{"compound": "rhombohedral Tl2PbMo2O8", "space_group": "R-3m, rhombohedral", "method": "r²SCAN", "heat of formation [eV/atom]": -1.83}
{"compound": "monoclinic Ba2Zn2Pb", "space_group": "C2/c, monoclinic", "method": "r²SCAN", "incompressibility [GPa]": 29}
{"compound": "orthorhombic Mg4La2PtCd", "space_group": "Amm2, orthorhombic", "method": "WC", "D(E) averaged from about 0.2 eV below to about 0.2 eV above EF [states/eV per atom]": 0.652}
{"compound": "tetragonal AuInGeS4", "space_group": "I-4, tetragonal", "method": "HSE", "average volume per atom [Å3/atom]": 24.4}
{"compound": "Sr4TaSbN2O6", "space_group": "Amm2", "method": "HSE", "calculated lowest direct band-gap energy E_dir [eV]": 4.044, "median optical transition energy [eV]": 9.866}
{"compound": "tetragonal ScZrRuIn", "space_group": "P4mm, tetragonal", "method": "HSE", "calculated band gap [eV]": 0.00}
{"compound": "monoclinic Bi4Se7S", "space_group": "Cm, monoclinic", "system": "-2.4% axial strain in the [010] direction", "method": "optB88-vdW", "remark": "doubtful: the differences between the cells may be largely numerical noise or rounding", "directionally averaged hole effective mass (harmonic mean) [m0]": 0.243}
{"compound": "hexagonal NbNi2", "space_group": "P6_3/mmc, hexagonal", "system": "under biaxial strain of -2% in the (0001) plane", "method": "CHGNet 0.3.0 (machine-learned potential)", "average volume per atom [Å3/atom]": 12.9}
{"compound": "TiMnCo2", "space_group": "P4/mmm", "method": "GGA-PBEsol", "orbital moment of the most magnetic element [μ_B]": 0.018}
{"compound": "Ca2N", "space_group": "R-3m", "method": "r2SCAN+rVV10", "D(E) averaged from about 0.2 eV below to about 0.2 eV above EF [states/eV per atom]": 0.273, "mean carrier speed at the Fermi energy [10⁵ m/s]": 5.057}
{"compound": "cubic Rb2LiAsF6", "space_group": "Fm-3m, cubic", "method": "M06-SX", "calculated lowest direct band-gap energy E_dir [eV]": 6.912}
{"compound": "orthorhombic MgZnLa2In2", "space_group": "Cmme, orthorhombic", "method": "HSE", "D(E) averaged from about 0.4 eV below to about 0.4 eV above EF [states/eV per atom]": 0.752}